Computed values

MoW2 [I4/mmm] by PET-OMat-S (machine-learned potential) => volume 16.0 Å3/atom
Fe6GaSn [P4/mmm], pressurized to 10 GPa by MACE-MPA-0 (machine-learned potential) => volume 12.3 Å3/atom
WMoS2Se2 [P-6m2], under biaxial strain of +1.5% in the (0001) plane by PET-OMat-S+D3(BJ) (machine-learned potential) => total energy per atom referenced to zero strain 6.271 meV atom⁻¹, direction-averaged in-plane stress σip (positive for tension) 3.537 GPa
half-Heusler DyPtBi, under biaxial strain of +3.6% in the (001) plane by TPSS => total magnetic moment per atom 1.61 μB/atom